crystal	symmetry	functional	remark	formation energy referenced to the P-31m phases of Sn2PtSe6 and Sn2PtS6 [meV atom⁻¹]
PtSn2Se5S	Cm, No. 8	OFR2	doubtful: it includes the strain energy of another functional's geometry	2.619